Computed values

Pr2Ru2Al2C (C2/m) by DFT-PBEsol → ρ_calc 7.090 g/cc, ⟨dNN⟩ 2.275 Å, unit-cell parameter a 10.88 Å, length of lattice vector b 4.213 Å, c lattice constant 7.247 Å, angle β between the conventional lattice vectors a and c 129.2 deg